* hexagonal Hf4C3Ge in P6_3/mmc, #194, V_{Hf}^0 (6-fold site), 48-atom supercell, referenced to the pure elements: r2SCAN-L (remark: doubtful: it includes the strain energy of another functional's geometry) formation enthalpy 7.61 eV
* orthorhombic RbAgH2Br4 in I222, #23: PET-MAD-S 1.6+D3(BJ) (machine-learned potential) average volume per atom 27.0 Å³ per atom
* tetragonal LaZnPO in P4/nmm, #129, (100) surface plane, 12.0-Å-thick slab: MACE-MPA-0 (machine-learned potential) surface formation energy 0.87 J/m^2
* MgScZr2 in Pmm2, (110) surface, 7.7 Å film: DFT-LDA (remark: doubtful: it includes the strain energy of another functional's geometry) surface formation energy 1.45 J/m^2
* rock-salt HfN: DFT (PBEsol) electronic DOS in a window of about ±0.4 eV centered on the Fermi energy 0.296 states/eV per atom
* cubic ordered FeIrMnAl0.25Ga0.75 in P-43m, #215: DFT (PBEsol) net magnetic moment μ 1.47 μ_B/atom
* orthorhombic ordered Ga0.2Al0.8P0.4Sb0.6 in Imm2, #44, V_{Sb}^0 (next to 4 Al), 30-atom simulation cell: HSE06 hybrid DFT (remark: doubtful) theoretical widest DOS gap near the Fermi level EF 0.460 eV
* Pt2Te3 in R-3m, Ni substituting for Pt (next to 6 Te), 1 in 16: DFT-LDA (remark: doubtful: it includes the strain energy of another functional's geometry) substitution energy 0.64 eV
* tetragonal Sr4PbSe5 in I4/m, #87, V_{Sr}^0, 30-atom simulation cell: DFT (PBEsol) theoretical widest DOS gap near the Fermi level EF 1.999 eV, theoretical energy of the lowest unoccupied state relative to the highest occupied state 0.000 eV
* Ti8N4O in P-4m2, P substituting for N (site 2 of 3), 1 in 8: rMS-RPBEl (remark: doubtful: it includes the strain energy of another functional's geometry) substitution energy 3.21 eV
* hexagonal Y2ZrIr3 in P6_3/mmc, #194, (10-10) surface plane, 14.6-Å-thick slab: r2SCAN+SOC WF 3.48 eV
* rhombohedral PtAg2Cu3 in R3m, #160, (11-20) surface plane, 8.1-Å-thick slab: DFT (PBEsol) surface formation energy 1.57 J/m^2